Simulation summary

4H-silicon carbide (P6₃mc, #186), substitutional F impurity at the C site adjacent to N in an interstitial position; HSE06 (remark: F_C–N_i(+2) can rearrange into a lower defect; F_C–N_i can rearrange into a lower defect; shallow levels aren't counted); highest stable charge state q_max: 2 e
monoclinic hafnium oxide, substitutional Ba impurity at the Hf site adjacent to a substitutional Ta impurity at the Hf site; HSE06 (remark: the host may rearrange around Ba_Hf–Ta_Hf(+2); a lower state of Ba_Hf–Ta_Hf(+2) may be missing; shallow levels aren't counted); highest stable charge state q_max: 2 e
aluminum nitride, substitutional Zn impurity at the Al site adjacent to a N vacancy; HSE06 (remark: shallow levels aren't counted); highest stable charge state q_max: 2 e; most negative stable charge state: -2 e
corundum (alumina), substitutional Mg impurity at the Al site adjacent to a substitutional Mg impurity at the Al site; HSE06 (remark: the host may rearrange around Mg_Al–Mg_Al(+2); shallow levels aren't counted); highest stable charge state q_max: 2 e
diamond cubic Si (Fd-3m), Sn on Si's site next to a vacancy of Si; HSE06 (remark: shallow levels aren't counted); highest stable charge state q_max: 1 e; most negative stable charge state: -2 e
gallium nitride, substitutional Mn impurity at the Ga site adjacent to a substitutional P impurity at the N site; HSE06 (remark: shallow levels aren't counted); highest stable charge state q_max: 2 e; most negative stable charge state: -1 e
monoclinic ZrO2 (P21/c), Ga on Zr's site next to N on O's site; HSE06 (remark: Ga_Zr–N_O(+6) may not be converged; shallow levels aren't counted); highest stable charge state q_max: 6 e
beta-gallium oxide, substitutional Cl impurity at the O site adjacent to a substitutional N impurity at the O site; HSE06 (remark: Cl_O–N_O(+4) may not be converged; shallow levels aren't counted); highest stable charge state q_max: 4 e